DD-r²SCAN run on HfO2 (hafnium oxide) [No. 29], N_O–Si_Hf pair, most stable geometry for each charge state (remark: not checked against measurements) finished: lowest principal elastic dipole moment at charge -1 and E_F = E_v (positive sign: defect expands the lattice) = -2.8 eV, middle of the three eigenvalues of the elastic dipole P, charge state q = -1, Fermi level pinned at the VBM, P > 0 for expansion = 5.8 eV, largest principal value of the elastic dipole tensor in charge state -1 with the Fermi level at the VBM (positive for lattice expansion) = 13.6 eV
hybrid DFT (HSE06) run on 4H-silicon carbide [No. 186], O_C–P_Si pair, most stable geometry for each charge state (remark: not checked against measurements) finished: lowest principal elastic dipole moment at charge +2 and E_F = E_v (positive sign: defect expands the lattice) = -12.6 eV, middle of the three eigenvalues of the elastic dipole P, charge state q = +2, Fermi level pinned at the VBM, P > 0 for expansion = -2.5 eV, largest principal value of the elastic dipole tensor in charge state +2 with the Fermi level at the VBM (positive for lattice expansion) = 14.0 eV